DFT results

Within r2SCAN+rVV10, a surface O atom (bonded to Zn, and to Si of the adsorbate; accepting an H bond from O; 0.6 Å above the adsorbate-free surface's top heavy atom) beside reacted SiHCl3 (split into Cl2HSi (on O) and Cl (on Zn)) on hydroxylated wurtzite ZnO(0001) (5.6 bridging OH/nm²) (0.92 nm⁻² coverage) (remark: the slab has an unscreened polarization field; other products may be lower) is found to have an oxygen–zinc bond length of 1.96 Å, a length of the O-Si bond to the adsorbed species of 1.57 Å and a hydrogen-bond distance to the H of the donor O–H group of 1.69 Å.